Experimentally, K (bcc, Im-3m) has a density of 0.86 g/cm³. Calculations on K (Fm-3m) with DFT-PBEsol yield a density of 0.912 g/cm³, a mean distance to the nearest neighbour of 4.651 Å, a lattice constant a of 6.578 Å and a shortest distance from K to another atom of 4.651 Å.